Within r²SCAN on HSE06 geometries, Ir on Al's site in α-Al2O3 (R-3c) (charge -2, spin 1, about C3 symmetry, nucleus: Ir with 6 O at 2.13 to 2.32 Å, part of the defect and with the most spin) (remark: transition-metal guests' couplings missed their lab check; this charge is never the stable one; the orbital term is left out, and may be large; the isotropic part lacks core polarization; in a test radical the isotropic part was over 25% off the all-electron value) is found to have an axial ¹⁹³Ir hyperfine coupling b (A∥ = a + 2b) of -2.29 MHz.
An Ir_Si center in α-quartz O₂Si (charge -2, spin 1/2, about C1 symmetry, nucleus: Ir with 4 O at 1.98 to 2.05 Å, part of the defect and with the most spin) was studied in DD-PBE0 on HSE06 geometries (remark: transition-metal guests' couplings missed their lab check; the orbital term is left out, and may be large; the isotropic part lacks core polarization), where its axial ¹⁹³Ir hyperfine coupling b (A∥ = a + 2b) equals -23.2 MHz.
Within DD-PBE0 on HSE06 geometries, Ir on Zr's site in monoclinic ZrO2 (P21/c) (charge +1, spin 1, about C1 symmetry, nucleus: Ir with 6 O at 1.85 to 2.05 Å, part of the defect and with the most spin) (remark: transition-metal guests' couplings missed their lab check; the ground state is unsure; the orbital term is left out, and may be large; the isotropic part lacks core polarization) is found to have an axial ¹⁹³Ir hyperfine coupling b (A∥ = a + 2b) of 11.7 MHz.